Q: What does DFT-r2SCAN give for MgZn4O5 in Cmc21?
A: The ε(0) is 8.

Q: What does DFT-PBEsol give for OsRu$_{3}$ in P6$_{3}$/mmc, No. 194?
A: The calculated E$_{gap}$ is 0.0 eV.

Q: What does DD-r2SCANH with spin-orbit coupling give for LaCa$_{2}$SbO$_{6}$ in P2$_{1}$/c, No. 14?
A: The difference between the lowest direct and fundamental band gaps (E$_{dir}$ − E$_{g}$) in DD-r2SCANH is 0.44 eV.

Task: estimate the DFT-r2SCAN result for FeAlSi in I4mm.
Answer: shear elastic modulus 105 GPa and elastic modulus 259 GPa

Task: estimate the DFT-r2SCAN result for Ti$_{5}$C$_{4}$N in R-3m, No. 166.
Answer: defect-free London length λ$_{L}$ calculated with r2SCAN, including the spin-orbit correction if any 55 nm, r2SCAN superconducting coherence length in the clean limit, including any spin-orbit correction 896 nm, electron–phonon coupling constant times mean square phonon energy (r2SCAN, including any spin–orbit correction) 1168 meV² and r2SCAN logarithmically averaged phonon energy ħω_log, with the spin-orbit coupling correction if any 46.0 meV

Task: estimate the DFT-HSE06 result for Be$_{2}$CdTe$_{3}$ in Cmc2$_{1}$, No. 36.
Answer: net spin moment 0.0 μB/atom

Q: What does DFT-r2SCAN give for InMoHf$_{2}$ in P4/mmm, No. 123?
A: The enthalpy of formation is -0.3 eV per atom.

Q: What does DFT-r2SCAN give for Cd$_{3}$Zr$_{2}$ in I4/mmm, No. 139?
A: The enthalpy of formation is -0.1 eV per atom.

Q: What does DFT-r2SCAN give for AuY$_{2}$Si$_{3}$ in Fddd, No. 70?
A: The shear elastic modulus is 67 GPa and the elastic modulus is 167 GPa.

Q: What does DFT-r2SCAN give for BiNbTi$_{2}$ in P4/mmm, No. 123?
A: The current spin polarisation (positive for majority spin) is 0.00 %, the minimum plasma frequency over all directions is 3.44 eV, the highest Drude plasma frequency along any direction is 4.60 eV, the ρ × λ is 13.7 10⁻¹⁶ Ω m², the product of bulk resistivity and mean free path along the most favourable axis is 9.8 10⁻¹⁶ Ω m² and the product of bulk resistivity and mean free path along the least favourable axis is 17.1 10⁻¹⁶ Ω m².

Q: What does r2SCAN+rVV10 give for the (310) surface of RbHg2In4 in I4/mmm?
A: The vacuum work function is 3.3 eV.

Task: estimate the r2SCAN+rVV10 result for Ti$_{2}$Zr$_{3}$Ge$_{3}$ in P6$_{3}$/mcm, No. 193.
Answer: second-largest principal plasma energy ħω_p as a fraction of the largest 0.75, total solar absorptance of a smooth, flat surface 48 %, luminous transmittance in daylight (10 nm film) 19 %, Q$_{LSP}$ (−ε′/ε″) at 633 nm 0.00, reflectance R at λ = 633 nm 52 % and absolute reflectance anisotropy between polarizations at 633 nm 3 points